Simulation summary

hydroxylated monoclinic HfO2(-111) surface (2.3 terminal OH/nm², 2.3 bridging OH/nm²), Cl atom (in AlClHO; bonded to Al) of the adsorbed product of the step O-AlMeCl* + H2O → O-AlCl(OH)* + CH4 (earlier: AlMe2Cl monomer binds at O-H and loses Me as CH4), coverage 0.76 × 10¹⁴ cm⁻² by HSE06 ΔSCF on r2SCAN+rVV10 geometries (remark: its lab check passed, but had no case like this; the product may have lower forms) => binding energy Eb of the chlorine 2p3/2 level with respect to the vacuum level of the surface without adsorbates (calibrated to one measured line) 204.48 eV